Computed values

According to PET-MAD-S 1.6 (machine-learned potential), trigonal ordered Cd0.5Zn0.5O (space group P3m1) (+3% equibiaxial strain in (0001)) (remark: without LO-TO splitting) has a highest zone-center phonon of 517 cm⁻¹. At the PBEsol level, HfTi3Si4 (space group Pmmm) (-1% uniaxial strain along [010]) shows a computed band gap of 0.00 eV. According to PET-MAD-S 1.6 (machine-learned potential), monoclinic Ir2CoRuSi8 (space group P2/m) (at a pressure of 2.5 GPa) (remark: doubtful: it relaxed to a cell whose proportions differ from the given one's by over 8%) has a volume of 14.3 Å³ per atom. At the MS2 level, ZrTi5N6 (space group C2/m) (remark: doubtful: it includes the strain energy of another functional's geometry) shows a formation energy of -1.81 eV per atom.